{"formula": "Cu(111) (clean) vs. a-SiO2 (4.1 OH nm⁻²)", "case": "initial uptake of (cyclopentadienyl)tris(dimethylamido)hafnium after the inhibitor trimethoxy(propyl)silane (100 Pa; a layer with a one-molecule gap in each cell wherever it stays), precursor at 10 Pa", "xc": "transition-state theory on optB88-vdW//r2SCAN+rVV10 (no better than guessing on published processes)", "remark": "r2SCAN+rVV10 missed its lab check on sticking probabilities; first steps on ideal surfaces, not a film's selectivity; one patch of a glass that a learned potential made; the slab has a lower form; this approach missed its lab check on selectivity; uptake on Cu(111) may be too high", "log10 of the Cu(111)/SiO2 uptake rate ratio at 150 °C": -0.1, "log10 of the Cu(111)/SiO2 uptake rate ratio at 250 °C": 8.7, "log10 of the Cu(111)/SiO2 uptake rate ratio at 350 °C": 7.8}